DFT results

An In atom (bonded to 6 O; 3.63 Å from the defect) at interstitial H (charge -1; as H on metal; nearest metals Zn at 2.0 Å, In at 2.0 Å, Zn at 2.0 Å, Zn at 2.3 Å and Zn at 3.1 Å) in a-InZnO (In:Zn = 2:1) was studied in r2SCAN (remark: such values missed their lab check, which had only other elements; a learned potential made the glass; it may ionize in a larger cell; usually not the lowest form at this charge), where its ¹¹⁵In NMR quadrupolar coupling parameter C_Q equals -283 MHz and its EFG asymmetry parameter η equals 0.26.
Within r2SCAN, an In atom (bonded to 6 O at 2.09 to 2.53 Å) in amorphous In2O3 (defect-free, quenched sample 6) (remark: such values missed their lab check, which had only other elements; a learned potential made the glass) is found to have a ¹¹⁵In NMR quadrupolar coupling parameter C_Q of 328 MHz and an EFG asymmetry parameter η of 0.58.
An In atom (bonded to 5 O and 1 H; to 5 O without the defect; 2.00 Å from the defect) at interstitial H (charge -1; as H on metal; nearest metals In at 1.8 Å, In at 2.0 Å, Zn at 2.5 Å, Zn at 2.7 Å and In at 2.9 Å) in amorphous multicomponent oxide with In, Ga and Zn cations in a mole ratio of 5:1:3 was studied in r2SCAN (remark: such values missed their lab check, which had only other elements; a learned potential made the glass; usually not the lowest form at this charge), where its ¹¹⁵In NMR quadrupolar coupling parameter C_Q equals 194 MHz and its EFG asymmetry parameter η equals 0.75.
Within r2SCAN, an In atom (bonded to 7 O at 2.07 to 2.50 Å) in amorphous multicomponent oxide with In, Ga and Zn cations in a mole ratio of 1:4:1 (defect-free, quenched sample 5) (remark: such values missed their lab check, which had only other elements; a learned potential made the glass) is found to have a ¹¹⁵In NMR quadrupolar coupling parameter C_Q of 184 MHz and an EFG asymmetry parameter η of 0.80.
Within HSE06 on r²SCAN geometries, an In atom (bonded to 5 O at 2.08 to 2.17 Å) in amorphous multicomponent oxide with In, Ga and Zn cations in a mole ratio of 10:1:1 (defect-free, quenched sample 7) (remark: such values missed their lab check, which had only other elements; a learned potential made the glass) is found to have a ¹¹⁵In NMR quadrupolar coupling parameter C_Q of 164 MHz.
Within r2SCAN, an In atom (bonded to 5 O; 2.91 Å from the defect) at an O vacancy holding one H (charge -1; as H on metal; the missing O was bonded to 2 In, 1 Ga and 1 Zn; nearest metals Zn at 2.0 Å, Ga at 2.1 Å, In at 2.3 Å, In at 2.5 Å and In at 3.2 Å) in amorphous multicomponent oxide with In, Ga and Zn cations in a mole ratio of 3:1:1 (remark: such values missed their lab check, which had only other elements; a learned potential made the glass; it may ionize in a larger cell; metals trap two of the electrons, and in HSE06 such forms are almost never as stable as charge +1) is found to have a ¹¹⁵In NMR quadrupolar coupling parameter C_Q of -104 MHz and an EFG asymmetry parameter η of 0.19.
An In atom (bonded to 6 O; 2.77 Å from the defect) at interstitial H (charge -1; as a hydroxyl; nearest metals Ga at 2.5 Å, In at 2.7 Å, In at 2.8 Å, In at 3.0 Å and Ga at 3.0 Å) in amorphous multicomponent oxide with In, Ga and Zn cations in a mole ratio of 2:3:1 was studied in r2SCAN (remark: such values missed their lab check, which had only other elements; a learned potential made the glass; it may ionize in a larger cell; metals trap two of the electrons, and in HSE06 such forms are almost never as stable as charge +1), where its ¹¹⁵In NMR quadrupolar coupling parameter C_Q equals 275 MHz and its EFG asymmetry parameter η equals 0.34.
Within LAK on r²SCAN geometries, an In atom (bonded to 5 O; 3.91 Å from the defect) at an O vacancy with one H 2.8 Å away (charge -1; as H on metal; the missing O was bonded to 3 In; the metals nearest to the vacant site are In at 1.5 Å, In at 1.9 Å, In at 2.3 Å, In at 2.8 Å and In at 3.4 Å) in a-InZnO (In:Zn = 5:1) (remark: such values missed their lab check, which had only other elements; a learned potential made the glass; metals trap two of the electrons, and in HSE06 such forms are almost never as stable as charge +1) is found to have a ¹¹⁵In NMR quadrupolar coupling parameter C_Q of -143 MHz.
Within r2SCAN, an In atom (bonded to 5 O; 3.53 Å from the defect) at an O vacancy (charge 0; the missing O was bonded to 2 In and 2 Zn; nearest metals In at 1.5 Å, Zn at 1.9 Å, Zn at 2.4 Å, In at 2.5 Å and Zn at 2.9 Å) in a-InZnO (In:Zn = 1:2) (remark: such values missed their lab check, which had only other elements; a learned potential made the glass; includes a lasting rearrangement of the glass) is found to have a ¹¹⁵In NMR quadrupolar coupling parameter C_Q of 139 MHz and an EFG asymmetry parameter η of 0.78.
An In atom (bonded to 5 O at 2.04 to 2.22 Å) in a-InGaO (In:Ga = 3:1) (defect-free, quenched sample 5) was studied in r2SCAN (remark: such values missed their lab check, which had only other elements; a learned potential made the glass), where its ¹¹⁵In NMR quadrupolar coupling parameter C_Q equals 279 MHz and its EFG asymmetry parameter η equals 0.60.
Within r2SCAN, an In atom (bonded to 5 O; to 6 O without the defect; 2.06 Å from the defect) at an O vacancy (charge 0; the missing O was bonded to 1 In and 2 Zn; nearest metals Zn at 1.6 Å, Zn at 1.6 Å, In at 2.1 Å, Zn at 2.8 Å and In at 3.0 Å) in amorphous In-Ga-Zn oxide (In:Ga:Zn = 1:1:2) (remark: such values missed their lab check, which had only other elements; a learned potential made the glass) is found to have a ¹¹⁵In NMR quadrupolar coupling parameter C_Q of -126 MHz and an EFG asymmetry parameter η of 0.71.
Within r2SCAN, an In atom (bonded to 5 O and 1 H; to 5 O without the defect; 2.15 Å from the defect) at an O vacancy holding one H (charge -1; as H on metal; the missing O was bonded to 1 In and 2 Ga; nearest metals Ga at 1.8 Å, In at 2.4 Å, Ga at 2.8 Å, In at 3.4 Å and Ga at 3.5 Å) in amorphous multicomponent oxide with In, Ga and Zn cations in a mole ratio of 3:2:1 (remark: such values missed their lab check, which had only other elements; a learned potential made the glass; it may ionize in a larger cell; metals trap two of the electrons, and in HSE06 such forms are almost never as stable as charge +1) is found to have a ¹¹⁵In NMR quadrupolar coupling parameter C_Q of 229 MHz and an EFG asymmetry parameter η of 0.41.